DFT results

1. IrRbCsCl4Br2 (No. 119), +3.6% (001) biaxial strain, out-of-plane dimension fixed: AM05 (remark: doubtful: the average over energy may be far from the value at the Fermi level itself, and can even change the other way) density of states within about 0.2 eV of the Fermi level 0.868 states/eV per atom
2. Cu2CdBaP2 (No. 164), constrained to the BaMgCu2P2 lattice: HSE03 calculated band gap 0.00 eV
3. Cu4NbHf3 (No. 123): HLE17 density of states within about 0.2 eV of the Fermi level 0.700 states/eV per atom, spin polarisation near the Fermi level -13.58 %
4. SnFeMg (No. 129), moments aligned ↑↑↓↓: DFT (PBEsol) largest spin moment on one atom 2.043 μB, density of states within about 0.4 eV of the Fermi level 0.796 states/eV per atom
5. ScLuB2O6 (No. 148): Hartree-Fock calculated smallest direct gap 16.58 eV
6. InBN2 (No. 160): PET-OMAD-S (machine-learned potential) volume 10.5 Å³/atom
7. PbAgSeF (No. 129), (001) plane strained biaxially by -1%: hybrid DFT (HSE06) calculated band gap 1.99 eV
8. TiMo3 (Fm-3m), +3% biaxial strain in the (111) plane, other dimensions held: r2SCAN+rVV10 density of states within about 0.2 eV of the Fermi level 0.850 states/eV per atom, mean Fermi velocity 5.308 10⁵ m/s
9. MnHf2Se3S3 (No. 8), constrained to the Ti2MnSe3S3 lattice: DFT (LDA) net moment 0.31 μB/atom
10. tetrataenite (FeNi): DFT (LDA) net moment 1.45 μB/atom; vs experiment: Fe0.5Ni0.5 (alloy, Fm-3m): saturation moment per atom 1.56 μB (single crystal, 300 K, disordered, volume magnetization)
11. RuTiPb2O6 (No. 123): MACE-MPA-0 (machine-learned potential) volume 12.7 Å³/atom
12. GaNbO4 (C2/m), +4.5% biaxial strain in the (001) plane, other dimensions held: DFT (PBEsol) (remark: doubtful) hole mass (harmonic mean over directions) 3.431 m_e
13. C6H14P4O4Te2 (No. 2), (001) plane strained biaxially by -1.2%: HSE06+D3(BJ) calculated band gap 1.11 eV
14. scandium monophosphide (No. 187): TPSS (remark: doubtful: it includes the strain energy of another functional's geometry) energy relative to the NiAs type structure 220.4 meV/atom
15. Ca3CoO6 (Fm-3m): DFT (PBEsol) volume 12.2 Å³/atom
16. CdV4O10 (No. 38), uniaxial [001] strain of +1.5%, laterally clamped: SevenNet-0 (machine-learned potential) energy relative to the unstrained cell 0.523 meV/atom, uniaxial stress, positive in tension 0.711 GPa
17. GaAl3P3Bi (No. 160): DFT (LDA) elastic constant C33 143.4 GPa, elastic constant C44 37.25 GPa, Poisson's ratio (Hill average) 0.263, longitudinal speed of sound in a polycrystal 5.565 km/s, transverse speed of sound in a polycrystal 3.158 km/s, elastic Debye temperature 371.6 K
18. AgYSe2 (No. 12): hybrid DFT (HSE06) calculated band gap 2.66 eV
19. Ti2CoCu (P4/mmm): MACE-MPA-0 (machine-learned potential) (remark: without LO-TO splitting) top optical phonon 254 cm-1
20. CrCuPd6 (P4/mmm): DFT (PBEsol) (remark: not the ground state) lowest optical phonon at the zone centre (negative if imaginary) 64.13 cm⁻¹
21. ScCuZnAl (F-43m): DFT (r2SCAN) lattice constant a 6.248 Å, density 5.470 g/cm³, mean distance to the nearest neighbour 2.705 Å
22. Ni2CuAl (P2/m): MACE-MPA-0 (machine-learned potential) shear modulus (Hill average) 50.75 GPa, Young's modulus (Hill average) 137.2 GPa, Poisson's ratio (Hill average) 0.352, longitudinal speed of sound in a polycrystal 5.493 km/s, transverse speed of sound in a polycrystal 2.623 km/s, elastic Debye temperature 386.9 K
23. Ba2SrFe3O9 (P-3m1), +1.5% shear strain between [11-20] and [1-100]: HISS net moment 0.80 μB/atom
24. ordered RuAs1.5P0.5 (No. 6): r2SCAN+rVV10 onset of strong absorption (10 per μm) 1.408 eV, reflectance at 589 nm 44.50 %, refractive index at 589 nm 4.737, extinction coefficient at 589 nm 1.107, refractive index at 193 nm 1.539, extinction coefficient at 193 nm 3.077